Simulation summary

* HfNi2Si2 (hafnium nickel silicide) (I4/mmm, tetragonal), pressure: 9 GPa: MS2 density of states within about 0.2 eV of the Fermi level 0.515 states/eV per atom
* TiGe (titanium germanide) (Fm-3m, cubic): PBEsol density of states within about 0.2 eV of the Fermi level 0.317 states/eV per atom, mean Fermi velocity 3.560 10⁵ m/s, Drude plasma energy (mean over directions) 2.453 eV, resistivity times mean free path, ρλ (mean over directions) 31.92 10⁻¹⁶ Ω m²
* TiVSi4 (titanium vanadium silicide) (Amm2, orthorhombic): PBEsol density of states within about 0.2 eV of the Fermi level 0.505 states/eV per atom
* Pt3Zn3Sn2 (Pmm2): SCAN density of states within about 0.2 eV of the Fermi level 0.279 states/eV per atom
* TiNiSi4 (titanium nickel silicide) (Amm2, orthorhombic), pressure: 8 GPa: PBE density of states within about 0.2 eV of the Fermi level 0.557 states/eV per atom
* MoPt2-type Ni2V, under biaxial strain of -1.5% in the (100) plane: PBEsol (remark: doubtful: the average over energy may be far from the value at the Fermi level itself, and can even change the other way) density of states within about 0.2 eV of the Fermi level 0.874 states/eV per atom
* FeB-type NiY, shear strain of +2.25% between the [010] and [001] directions: PBEsol density of states within about 0.2 eV of the Fermi level 0.759 states/eV per atom
* VNbS4 (vanadium niobium sulfide), ultrathin sheet, uniaxial Δa/a0 = +2% at fixed transverse dimensions, with a the shortest lattice vector: WC density of states within about 0.2 eV of the Fermi level 0.539 states/eV per atom, spin polarisation near the Fermi level -34.05 %, largest spin moment on one atom 0.910 μB
* bcc titanium: PBE density of states within about 0.2 eV of the Fermi level 2.150 states/eV per atom, mean Fermi velocity 3.117 10⁵ m/s
* HfPd5 intermetallic (F-43m, cubic): PBEsol density of states within about 0.2 eV of the Fermi level 0.713 states/eV per atom
* ordered W0.875Mo0.125 (C2/m, monoclinic): LDA density of states within about 0.2 eV of the Fermi level 0.502 states/eV per atom
* ScYAg6 intermetallic (R-3m, rhombohedral): PBEsol density of states within about 0.2 eV of the Fermi level 0.636 states/eV per atom
* MoReSe4 (molybdenum rhenium selenide) (P-6m2, hexagonal): LDA density of states within about 0.2 eV of the Fermi level 0.623 states/eV per atom, largest spin moment on one atom 0.000 μB
* NbSF2 (P4/mmm, tetragonal): PBEsol density of states within about 0.2 eV of the Fermi level 0.458 states/eV per atom, mean Fermi velocity 5.036 10⁵ m/s
* ditungsten nitride (I4_1/amd, tetragonal): SCAN density of states within about 0.2 eV of the Fermi level 0.542 states/eV per atom
* Sn2CS2 (I4/mmm): optB88-vdW density of states within about 0.2 eV of the Fermi level 0.275 states/eV per atom
* IrCu6Al intermetallic (R-3m, rhombohedral), (0001) plane strained biaxially by -3%, remaining dimensions unchanged: LDA density of states within about 0.2 eV of the Fermi level 0.474 states/eV per atom, energy relative to the unstrained cell 33.80 meV/atom, mean in-plane stress, positive in tension -16.25 GPa
* SiC (Pmma): r²SCAN density of states within about 0.2 eV of the Fermi level 0.124 states/eV per atom
* MoWN2Br2 (P-6m2, hexagonal), lattice parameters set to WMoN2Cl2 values: LDA density of states within about 0.2 eV of the Fermi level 0.606 states/eV per atom
* titanium monosilicide (Cmmm, orthorhombic), (001) plane strained biaxially by +2.25%, remaining dimensions unchanged: PBE density of states within about 0.2 eV of the Fermi level 0.595 states/eV per atom, energy relative to the unstrained cell 12.48 meV/atom, mean in-plane stress, positive in tension 5.800 GPa
* ordered MoSe0.5Te1.5, ultrathin sheet: rSCAN density of states within about 0.2 eV of the Fermi level 0.281 states/eV per atom
* nickel beryllide (Pm-3m, cubic): r²SCAN density of states within about 0.2 eV of the Fermi level 0.443 states/eV per atom, mean Fermi velocity 4.262 10⁵ m/s
* tungsten phosphide (P-6m2, hexagonal), under biaxial strain of +1.5% in the (0001) plane: WC density of states within about 0.2 eV of the Fermi level 0.419 states/eV per atom, mean Fermi velocity 6.339 10⁵ m/s, energy relative to the unstrained cell 7.494 meV/atom, mean in-plane stress, positive in tension 5.769 GPa
* TiV2 intermetallic (Fd-3m, cubic), ε = +1.5% along [111], all other strain components zero: PBEsol density of states within about 0.2 eV of the Fermi level 2.639 states/eV per atom, energy relative to the unstrained cell 1.612 meV/atom, uniaxial stress, positive in tension 2.193 GPa
* PtPdSi2 (Pmn21), +2% biaxial strain in the (010) plane: PBEsol density of states within about 0.2 eV of the Fermi level 0.273 states/eV per atom, energy relative to the unstrained cell 10.59 meV/atom, mean in-plane stress, positive in tension 5.870 GPa
* Ag2Cu3InSn2 intermetallic (Pm, monoclinic), under biaxial strain of -2% in the (100) plane: vdW-DF-cx density of states within about 0.2 eV of the Fermi level 0.350 states/eV per atom
* WReTe3S, ultrathin sheet: WC density of states within about 0.2 eV of the Fermi level 0.345 states/eV per atom
* RuCrCN (R3m, rhombohedral), lattice parameters set to CrMoCN values: AM05 density of states within about 0.2 eV of the Fermi level 0.782 states/eV per atom, mean Fermi velocity 1.702 10⁵ m/s, spin polarisation near the Fermi level 50.14 %, largest spin moment on one atom 1.742 μB
* zinc-blende GaBi (F-43m), -1% biaxial strain in the (110) plane: PBE density of states within about 0.2 eV of the Fermi level 0.126 states/eV per atom, energy relative to the unstrained cell 1.415 meV/atom, mean in-plane stress, positive in tension -0.662 GPa
* HfTi2NbSi4 (Pmmm): optB86b-vdW density of states within about 0.2 eV of the Fermi level 0.575 states/eV per atom
* FePtNi intermetallic (P3m1, trigonal), under biaxial strain of +1% in the (0001) plane: optB86b-vdW density of states within about 0.2 eV of the Fermi level 0.927 states/eV per atom, mean Fermi velocity 3.769 10⁵ m/s, spin polarisation near the Fermi level -59.78 %, largest spin moment on one atom 2.805 μB, energy relative to the unstrained cell 3.286 meV/atom, mean in-plane stress, positive in tension 4.083 GPa
* Y2CrMnO6 (yttrium chromium manganese oxide) (P-6m2, hexagonal), (10-10) plane strained biaxially by +2.4%, remaining dimensions unchanged: PBE density of states within about 0.2 eV of the Fermi level 0.239 states/eV per atom, spin polarisation near the Fermi level 100 %, largest spin moment on one atom 3.639 μB, energy relative to the unstrained cell 15.11 meV/atom, mean in-plane stress, positive in tension 7.910 GPa